DFT results

With PBEsol, we obtain for C_{i}-V_{Ru} in ruthenium monoaluminide [Pm-3m, no. 221] (remark: not checked against measurements) a formation energy relative to the most stable C site in the extreme Ru-rich limit, where a native defect has zero formation energy of 2.26 eV, a formation energy relative to the most stable C site in the extreme Al-rich limit, where a native defect has zero formation energy of 1.12 eV and a ΔE_f relative to the most stable C site (midpoint chemical potentials) of 1.69 eV.

Calculations on C_{i}-V_{Ti} in titanium disilicide [Cmcm, no. 63] with RPBE (remark: not checked against measurements; only metastable, as the same atoms are lower as a pair) yield a formation energy relative to the most stable C site in the extreme Ti-rich limit, where a native defect has zero formation energy of 2.59 eV, a formation energy relative to the most stable C site in the extreme Si-rich limit, where a native defect has zero formation energy of 0.08 eV and a ΔE_f relative to the most stable C site (midpoint chemical potentials) of 0.95 eV.

With PBEsol, we obtain for C at a vacancy of Pd near Pd on Al's site in Al3Pd2 [P-3m1, no. 164] (substituting one 2d Al atom) (remark: not checked against measurements; a lower pair with a displaced host atom isn't counted) a formation energy relative to the most stable C site in the extreme Pd-rich limit, where a native defect has zero formation energy of 1.06 eV, a formation energy relative to the most stable C site in the extreme Al-rich limit, where a native defect has zero formation energy of 2.56 eV and a ΔE_f relative to the most stable C site (midpoint chemical potentials) of 1.81 eV.